DFT results

1. Pd₄CuIn in C2/m, No. 12, (110) slab, thickness t = 10.4 Å: r2SCAN+rVV10 workfunction 4.75 eV
2. Sc₂N in I4₁/amd, No. 141, (001) slab, thickness t = 9.5 Å: SCAN+rVV10 workfunction 2.90 eV